Computed values

| Formula | Space group | System | Theory | Result |
|---|---|---|---|---|
| orthorhombic Cs₃VO₄ | Imm2 | on the lattice of Cs3TaO4 | hybrid DFT (HSE06) | theoretical minimum vertical band gap 4.536 eV |
| hexagonal SrPtO₃ | P6₃22 | - | MACE-MPA-0 (machine-learned potential) | elastic stiffness coefficient c44 38.84 GPa; VRH Poisson's ratio 0.307; longitudinal acoustic velocity (polycrystalline average) 4.381 km s⁻¹; speed of sound (shear waves, polycrystal) 2.310 km s⁻¹; θD from the mean sound velocity 306.6 K |
| monoclinic Sn₂Ge₃STe₄ | C2/m | - | SevenNet-l3i5 (machine-learned potential) | GH 23.10 GPa; E_VRH 58.58 GPa; VRH Poisson's ratio 0.268; longitudinal acoustic velocity (polycrystalline average) 3.501 km s⁻¹; speed of sound (shear waves, polycrystal) 1.972 km s⁻¹; θD from the mean sound velocity 215.4 K |
| orthorhombic ordered Hg₀.₇₅Zn₀.₂₅Te | Amm2 | - | PET-MAD-S 1.6 (machine-learned potential) | volume per atom 34 Å3/atom |
| Ti4Mo3 | Cm | - | PBEsol+DMFT | largest long-lived d-shell local moment in the paramagnetic state 0.183 Bohr magnetons; maximum equal-time d-shell moment 1.756 Bohr magnetons; quasi-particle mass in units of the bare band mass 1.161 |
| orthorhombic MgSnCSe | Aem2 | - | MACE-MPA-0 (machine-learned potential) | speed of sound (shear waves, polycrystal) 2.465 km s⁻¹; θD from the mean sound velocity 299.1 K |
| cubic Mn₇Si | Fm3̄m | - | DFT (r2SCAN) | volume per atom 14 Å3/atom |
| hexagonal GaBr₂I | P6₃/mmc | - | DFT (r2SCAN) | formation energy from the elements -0.4 eV per atom |
| half-Heusler TiPtGe | F-43m | - | DFT (r2SCAN) | conduction-band effective mass 0.57 m_e |
| tetragonal MnAl | P4/mmm | +3% uniaxial strain along [110], other dimensions held | DFT (PBEsol) | mean nearest-neighbour (NN) spacing 2.578 angstrom; shortest Mn nearest-neighbour distance 2.578 angstrom; first-shell Mn bond distance (max.) 2.774 angstrom |
| Pd3Au2AgIn2 | R3m | - | optPBE-vdW | theoretical VBM–CBM gap 0.0 eV |
| trigonal Ca₂TeF₂ | P3̄m1 | -0.5% biaxial strain in the (11-20) plane | hybrid DFT (HSE06) | theoretical VBM–CBM gap 2.4 eV |
| Zr6C | P-31m | - | HSEsol | B0 111 GPa |
| monoclinic K₂PbCl₄ | C2/m | - | DFT (PBEsol) | conduction-band effective mass 0.75 m_e |
| orthorhombic Cd₄Zn₄Se₇Te | Pmm2 | - | hybrid DFT (HSE06) | lattice constant a 4.217 angstrom; cell parameter along the b axis 8.406 angstrom; c lattice constant 12.03 angstrom; ρ 5.421 g/cc; mean nearest-neighbour (NN) spacing 2.539 angstrom; shortest Te nearest-neighbour distance 2.614 angstrom |
| hexagonal Cd₂WVN₄ | P6̄m2 | on the lattice of Cd2WMoN4 | MS-B86bl | magnetic moment 0.1 μB per atom |